DFT results

rev-vdW-DF2 gives the band of the Si-O stretch of OH bonded to Si (the lower in wavenumber of 2 such; one mode per cell) at the reacting site after the step O-H* + Hf(NEtMe)4 → O-Hf(NEtMe)3* + HNEtMe on amorphous SiO2 with 4.1 OH per nm² (1.5 nm² cell) (remark: such values missed their lab check in r2SCAN+rVV10; one small patch, and a learned potential made the glass; the product may have lower forms) a vibrational frequency in the harmonic approximation of 902 cm^-1.